Calculated properties

triclinic Sr3Ga4O9 (P-1, no. 2), Tb atom occupying a Sr lattice site, site 2i at 0.06 0.05 0.19, in the growth that favours it most; r2SCAN with HSE06 band edges (remark: further charges may be stable); formation energy with Fermi level at valence band top (charge +1) -2.94 eV